First-principles data

Calculations on the reaction of Mo(PF3)6 gas with 18 H2 gas to form solid molybdenum, 6 PH3(g) and 18 HF(g) with r2SCAN+rVV10//rev-vdW-DF2 (remark: this method missed its lab check, putting depositions too far uphill) yield an electronic reaction energy of 12.74 eV, a reaction free energy with each gas at 1 bar (200 °C) of 8.36 eV, a reaction free energy with each gas at 1 bar (300 °C) of 7.22 eV and a reaction free energy with each gas at 1 bar (400 °C) of 6.12 eV.

With r2SCAN+rVV10//rev-vdW-DF2, we obtain for the reaction 1/2 [RhCl(CO)2]2(g) + 1/2 chd(g) → Rh(s) + 1/2 C6H6(g) + 2 CO(g) + HCl(g) (chd: 1,3-cyclohexadiene) (remark: this method missed its lab check, putting depositions too far uphill) an electronic reaction energy of 1.68 eV, a reaction free energy with each gas at 1 bar (200 °C) of -0.15 eV, a reaction free energy with each gas at 1 bar (300 °C) of -0.49 eV and a reaction free energy with each gas at 1 bar (400 °C) of -0.82 eV.

Calculations on the reaction RuCl4(g) + 2/3 Al(CH3)3(g) → Ru(s) + 2/3 AlCl3(g) + 2 CH3Cl(g) with optB88-vdW//rev-vdW-DF2 (remark: this method missed its lab check, putting depositions too far uphill) yield an electronic reaction energy of -3.39 eV, a reaction free energy with each gas at 1 bar (200 °C) of -3.73 eV, a reaction free energy with each gas at 1 bar (300 °C) of -3.81 eV and a reaction free energy with each gas at 1 bar (400 °C) of -3.88 eV.